Calculated properties

Within r2SCAN-D4//ωB97X-D3(BJ), the reactant complex of the gas-phase abstraction Ru(C2H5)Cp(CO)2 + Br → Ru(CH3CH)Cp(CO)2 + HBr (doublet) (remark: not checked against measurements) is found to have a H(298 K) − ΣH(free reactants, 298 K) of -78.0 kJ/mol.
Fe_2 supported on non-terminated Ge(100) with a p(2×2) buckled-dimer structure (lowest form found, including any reaction with the surface) was studied in HSE06+D3(BJ)//r2SCAN+rVV10 (remark: the same calculation in r2SCAN+rVV10 missed its lab check; an atom lies within the surface; it reacts with the surface, and a lower structure may well be missing), where its mean adsorption energy per atom relative to free atoms (positive = exothermic) equals 2.71 eV.
The reaction Si-H* + VCl4 → Si-VCl3* + HCl (ligand exchange on a hydrogen-ended surface) on H-passivated Si(100)-(2×1), each dimer atom bonded to one H (1.18 nm² cell) was studied in rev-vdW-DF2//r2SCAN+rVV10 (remark: not checked against measurements), where its E_a (relative to the adsorbed state) equals 1.17 eV, its transition-state energy relative to the separated reactants equals 0.80 eV, its E_a,rev (from adsorbed products) equals 0.33 eV and its overall energy barrier including desorption (largest rise from any state to a later one) equals 1.17 eV.
Be on B's site next to a vacancy of B in h-BN (P63/mmc) (at the measured lattice, charge -1, spin 1/2, about C1 symmetry, nucleus: B with 3 N at 1.39 to 1.45 Å, 1.39 Å from the atom with the most spin) was studied in r2SCAN on HSE06 geometries, where its C_Q(¹¹B) equals 3.64 MHz and its spin density integrated over the atom's Voronoi cell equals 0.001 electrons.
An O atom (bonded to 3 Ga; 2.78 Å from the defect) at an O vacancy (charge 0; the missing O was bonded to 3 Ga; nearest metals Ga at 1.5 Å, Ga at 1.8 Å, Ga at 2.4 Å, Zn at 3.2 Å and Ga at 3.5 Å) in amorphous Ga-Zn oxide (Ga:Zn = 5:1) was studied in HSE06 on r2SCAN geometries (remark: such values missed their lab check; a learned potential made the glass), where its ¹⁷O quadrupolar coupling constant C_Q equals 6.18 MHz.
the aqueous cleavage of the Ge-Si bond of GeH2-Si on an edge of a ten-atom cage cut from silicon and capped with H, as on a (100) face, with Si elsewhere (a cluster model of SiGe) by water (3 further explicit waters, in pure water, direct path with no adduct) was studied in r2SCAN-D4/SMD//B3LYP-D4 (remark: this method missed its lab check; no saddle was found, so a constrained structure stands in for it), where its Gibbs free energy of the first transition state (Ge-O bond formation and Ge-Si bond cleavage) relative to the separated reactants at 25 °C equals 177.6 kJ/mol.
The O-C pair (O_N–C_N) in aluminum nitride (charge -1, spin 1/2, about Cs symmetry, nucleus: O with 4 Al at 1.84 to 2.03 Å, part of the defect, 2.02 Å from the atom with the most spin) was studied in hybrid DFT (HSE06) (remark: this charge is never the stable one), where its isotropic part of the ¹⁷O hyperfine tensor equals -221 MHz, its electron–nuclear dipolar coupling constant T for ¹⁷O (A∥ = A_iso + 2T) equals -10.2 MHz, its ¹⁷O quadrupolar coupling constant C_Q equals -0.39 MHz, its η_Q equals 0.42, its spin density integrated over the atom's Voronoi cell equals 0.104 electrons and its spin-up minus spin-down s occupation in the atom's PAW sphere equals 0.023 electrons.
a 6-layer stack of WS2 in AbA BcB CaC AbA CaC BcB stacking (sites lettered from the bottom, anions in capitals) was studied in DFT (LDA) (remark: not checked against measurements), where its interlayer distance between the facing atomic planes of layers 1 and 2 from the bottom equals 2.934 Å, its interlayer distance between the facing atomic planes of layers 2 and 3 from the bottom equals 2.940 Å, its interlayer distance between the facing atomic planes of layers 3 and 4 from the bottom equals 2.942 Å, its interlayer distance between the facing atomic planes of layers 4 and 5 from the bottom equals 2.941 Å and its interlayer distance between the facing atomic planes of layers 5 and 6 from the bottom equals 2.934 Å.
Within PBEsol on r2SCAN geometries, vacancy-assisted K migration in ruthenium monosilicide (Pm-3m) (on Si's site, paired with a vacancy of Si) (remark: the same calculation in r2SCAN missed its lab check; may not be converged with the cell's size) is found to have an E_a for diffusion at constant c_v of 2.17 eV.
An O atom (neighbours Ga at 1.83 Å (which has 4 O), Ga at 1.85 Å (5 O), Zn at 1.97 Å (4 O), Ga at 2.31 Å (4 O); 3.03 Å from the defect) at an O vacancy (charge 0; the missing O was bonded to 1 In and 2 Ga; nearest metals Ga at 1.5 Å, Ga at 1.6 Å, In at 2.3 Å, Zn at 2.9 Å and Zn at 2.9 Å) in non-crystalline In–Ga–Zn oxide with [In]:[Ga]:[Zn] = 1:2:1 (1 eV broadening, energy scale calibrated to ZnO's measured peak) was studied in LAK with a full core hole on r2SCAN geometries (remark: not checked against measurements; a learned potential made the glass), where its absorption cross-section at the only O K-edge peak equals 1.04 Mb.
Within ωB97M-V//ωB97X-D3(BJ), the gas-phase ligand exchange Rh(Me-amd)(CO)2 + Zn(C2H5)2 → Rh(C2H5)(CO)2 + Zn(Me-amd)(C2H5) (Me-amd: N,N'-dimethylacetamidinate) (remark: not checked against measurements) is found to have a Δ_rH(298 K) of 18.1 kJ/mol, a Gibbs free energy change for the reaction at 100 °C and 1 bar of 17.8 kJ/mol, a Gibbs free energy change for the reaction at 200 °C and 1 bar of 17.4 kJ/mol, a Gibbs free energy change for the reaction at 300 °C and 1 bar of 17.0 kJ/mol and a Gibbs free energy change for the reaction at 400 °C and 1 bar of 16.5 kJ/mol.
An O-for-F substitution (O_F) in calcium fluoride (Fm-3m) (charge -1, Td symmetry, local vibrational mode: the only one, 3-fold degenerate) was studied in DFT (r2SCAN), where its Δω_harm (¹⁶O → ¹⁸O at the defect O) equals -16.9 1/cm.
A Si atom (bonded to 2 H and 2 I) of intact adsorbed SiH2I2 on F/a-Al₂O₃ at 7.2 F atoms nm⁻² (coverage 0.90 per nm²) was studied in r2SCAN ΔSCF on r2SCAN+rVV10 geometries (remark: not checked against measurements; one small patch, and a learned potential made the glass; the surface is metastable, as it has a lower form), where its Si 2p3/2 binding energy shift with respect to Si bound to 2 H and 2 I atoms in gaseous SiH₂I₂ equals 0.09 eV, its Si 2p3/2 core-level shift excluding final-state screening (vs. Si coordinated to 2 H and 2 I in SiH₂I₂ gas) equals 0.84 eV and its core-hole screening contribution to the Si 2p3/2 BE shift (referenced to Si with 2 H and 2 I bonded neighbors in SiH₂I₂ vapor) equals -0.75 eV.
Within HSE06-D3(BJ)//r2SCAN+rVV10 with a CCSD(T) cluster correction, the reaction O-H* + SiCl4 + MeNH2 → O-SiCl3* + MeNH2·HCl (first ligand exchange) on (101)-oriented alpha-cristobalite SiO₂ with a silanol number of 4.9 OH/nm2 (all single silanols) (1.63 nm² cell) (remark: r2SCAN+rVV10 missed its lab check on barriers) is found to have a forward barrier from the adsorbed state of 0.59 eV, a transition-state energy relative to the separated reactants of -0.79 eV, an activation barrier for the reverse reaction, starting from the adsorbed products of 1.76 eV and an overall energy barrier including desorption (largest rise from any state to a subsequent one) of 1.63 eV.
Within RPBE//r2SCAN+rVV10, 4H-SiC(000-1), with one H on each top C atom, after replacing 12.2 H per nm² by F (0.98 nm² cell) (remark: a rebuilt layer, which a real surface needn't reach; on the hexagonally stacked one of this polytype's two terraces; r2SCAN+rVV10 missed its lab check on level shifts) is found to have a vacuum level offset between the modified and unmodified surfaces (modified minus unmodified), referenced to the bulk-like region of the slab of 4.20 eV.
an individual Mn atom on an uncovered InAs(110) substrate was studied in HSE06+D3(BJ)//r2SCAN+rVV10 (remark: the same calculation in r2SCAN+rVV10 missed its lab check on metal adatoms; the adatom is metastable, as it's lower once it enters or rearranges the surface), where its adsorption energy relative to the free atom (negative = bound) equals -2.077 eV.
interstitial Sn in amorphous Ru₄₆W₂₈N₂₆ (relaxed from the largest voids, mean over sites) was studied in DFT (r2SCAN) (remark: a learned potential made the glass), where its Bader effective charge of Sn at its stable site, positive for electron loss equals 0.63 e, its Bader atomic volume of Sn in the relaxed resting position equals 17.4 Å³, its magnetic moment of Sn at rest (not at a saddle point) equals 0 μB and its d_NN of Sn at its relaxed site equals 2.44 Å.
Within DFT (r2SCAN), the N-As pair (N_O–As_Ge) in tetragonal germanium dioxide (charge 0, Cs symmetry) is found to have a N-As bond distance at the defect site of 1.784 Å and a total spin moment m_spin of 0 μB.
Within LAK on r2SCAN geometries, a Ga atom (bonded to 5 O; 3.79 Å from the defect) at an O vacancy (charge 0; the missing O was bonded to 2 Ga and 1 Zn; nearest metals Ga at 1.5 Å, Ga at 1.6 Å, Zn at 1.6 Å, Zn at 3.7 Å and Ga at 3.8 Å) in amorphous gallium zinc oxide with an atomic Ga:Zn ratio of 2:1 (remark: such values missed their lab check; a learned potential made the glass) is found to have a ⁷¹Ga quadrupole coupling C_Q (eQV_zz/h) of 14.0 MHz.
The H-Sn pair (Hᵢ–Sn_Zn) in zinc oxide (net spin 1 μB at charge +2 and 0 μB at charge +1) was studied in DFT (r2SCAN) (remark: one charge is never the lowest (negative U); the pair isn't bound at some charges; from an extrapolated curve; such values missed their lab check), where its Franck–Condon relaxation energy in charge state +2 after a vertical transition from charge state +1 equals 0.64 eV and its electron–phonon coupling strength (Huang–Rhys factor) in charge state +2, from the geometry of charge state +1 equals 21.
P on As's site at the As core of the 30° Shockley partial in GaAs (F-43m) (Burgers vector 1/6⟨112⟩, line along ⟨110⟩, glide plane (111), core structure: glide set, with its core atoms paired along the line, one defect per 16.0 Å of line) was studied in dielectric-dependent r2SCAN hybrid on r2SCAN geometries (remark: the same calculation in r2SCAN missed its lab check in Si), where its E_b to the dislocation (q = 0, E_b > 0 attractive) equals 0.11 eV.
Within DFT (r2SCAN), an O atom (bonded to 2 In and 2 Ga; to 1 In and 3 Ga without the defect; 3.01 Å from the defect) at interstitial H (charge -1; as a hydroxyl; nearest metals Ga at 2.5 Å, In at 2.6 Å, In at 2.6 Å, Ga at 2.6 Å and In at 3.1 Å) in non-crystalline In–Ga–Zn oxide with [In]:[Ga]:[Zn] = 3:1:1 (remark: such values missed their lab check; a learned potential made the glass; metals trap two of the electrons, and in HSE06 such forms are almost never as stable as charge +1) is found to have a ¹⁷O quadrupolar coupling constant C_Q of 1.78 MHz and an asymmetry parameter η of the electric field gradient tensor of 0.34.
Within r2SCAN+rVV10 on rescaled rev-vdW-DF2 geometries, outward diffusion of O at the Ru(10-11) surface (the most weakly bound atom of an adsorbed layer of 15.1 O atoms/nm² (10 per cell), with the others left on the surface, from its most stable site up to 2.15 Å deep to that on the surface) (remark: not checked against measurements; a lower route may have been missed; the highest saddle may be that of a move along the surface) is found to have an overall barrier height excluding zero-point energy of 1.35 eV.
gas-phase ligand exchange between PtHCl(CO)₂ and SiH₄ to form PtH₂(CO)₂ and SiH₃Cl was studied in r2SCAN-D4//ωB97X-D3(BJ) (remark: not checked against measurements), where its enthalpy of the singlet transition state for step 1 of 2 relative to the separated reactants at 298 K equals 61.3 kJ/mol.